compound  space group  case  method  remark  result
tetragonal Ir4PtAl5(110)  P4/mmm  film thickness 6.2 Å  HSE06  -  density of electronic states g(E) within roughly 0.2 eV on either side of the Fermi level 0.387 states/eV per atom
hexagonal Ca6NiSb2  P-62m  substitutional Sn on the Sb site, on 1 of 12 sublattice sites  r2SCAN  -  density of electronic states g(E) within roughly 0.4 eV on either side of the Fermi level 0.572 states/eV per atom
tetragonal MnFe2Pt2Ni(110)  P4/mmm  film thickness 3.8 Å  vdW-DF2  not the ground state  density of electronic states g(E) within roughly 0.2 eV on either side of the Fermi level 0.829 states/eV per atom; DOS spin polarization near EF -52.41 %; largest on-site spin moment 4.128 Bohr magnetons
ferroelectric LiTaO3  R3c  Se substituting for O, 1 in 24  MACE-MPA-0 (machine-learned potential)  -  substitutional energy 6.22 eV
rhombohedral LiCrSe2  R-3m  -  HISS  -  total magnetic moment per atom 0.75 Bohr magnetons per atom
rhombohedral MgZn3In4As4Se4  R3m  -  r2SCAN  -  effective mass of electrons 0.07 m0
weberite-type MgAg2InF7  -  substitutional Ti on the In site, on 1 of 4 sublattice sites  PET-OMat-S (machine-learned potential)  -  substitutional energy -3.74 eV
Cu3Au-type PdCu3  -  substitutional Mg on the Pd site, on 1 of 8 sublattice sites  MACE-MPA-0 (machine-learned potential)  -  substitutional energy 0.15 eV
SrNi2F6  C2/m  -  r2SCAN  -  volume 13.8 Å3/atom
tetragonal In2PBi(110)  I-42d  film thickness 8.9 Å  GW (G0W0 from r2SCAN)  -  computed bandgap 1.48 eV
PtSnSe  -  thin film exposing the (100) face, around 9 angstroms thick, outermost tin swapped out for silicon  LDA  -  ionization energy 5.15 eV
monoclinic In3Al3As4Sb2  Cm  substitutional Pb on the In site (next to 2 As and 2 Sb), on 1 of 9 sublattice sites  r2SCAN  doubtful  substitutional energy 1.26 eV
monoclinic Ca2CuF8(100)  C2/m  film thickness 8.9 Å  PBEsol+D3(BJ)  -  electron affinity 6.60 eV
rhombohedral Hf3S3Se2Te  R3  two-dimensional structure, 2 layers thick  LDA+SOC  -  ionization energy 5.36 eV
orthorhombic ordered Al0.75In1.25O3  Imm2  -  SevenNet-0 (machine-learned potential)  -  bulk elastic modulus 144 GPa
trigonal SrZnO2  P3_121  -  HSE06  -  lattice parameter a 5.685 Å; cell length c 6.538 Å; crystallographic density Dx 5.036 g/cm^3; mean nearest-neighbor separation 2.058 Å; minimum atomic pair distance r_min 1.922 Å
Cd3Se2Te  Fdd2  (010) surface, 6.6 Å film  PET-OMat-S+D3(BJ) (machine-learned potential)  -  surface energy σ 0.42 J/m2
Co3Pt5  P4/mmm  (110) surface, 3.8 Å film  PBEsol+DMFT  -  largest long-lived d-shell local moment in the paramagnetic state 1.799 Bohr magnetons; largest instantaneous d-electron local moment 1.991 Bohr magnetons; quasiparticle mass enhancement 1/Z 5.594
monoclinic Cu2InAlS2Se2(100)  C2  film thickness 5.5 Å  HSE06  -  ionization energy 5.52 eV
orthorhombic ZrCoSi  Pnma  substitutional Hf on the Zr site, on 1 of 8 sublattice sites  r2SCAN+rVV10  -  density of electronic states g(E) within roughly 0.4 eV on either side of the Fermi level 0.647 states/eV per atom
monoclinic WTi2VC4  C2/m  -  r2SCAN  -  density of electronic states g(E) within roughly 0.2 eV on either side of the Fermi level 0.381 states/eV per atom
rhombohedral CaLaPTe  R3m  neutral La-site vacancy, 28-atom host supercell  MS2  doubtful: the moment doesn't fit the electron count, so bands are partly filled on this k-mesh  total spin moment per cell 2.504 Bohr magnetons; largest on-site spin moment 0.259 Bohr magnetons
rhombohedral NaAg2BiBr6  R3  substitutional Ca on the Na site, on 1 of 4 sublattice sites  r2SCAN  -  substitutional energy -0.49 eV
cubic K2MnCl6  Fm-3m  substitutional Se on the Cl site, on 1 of 24 sublattice sites  r2SCAN  -  lattice parameter a 9.693 Å; average distance from the dopant site to its nearest neighbor 2.404 Å; change in cell volume per atom 0.582 %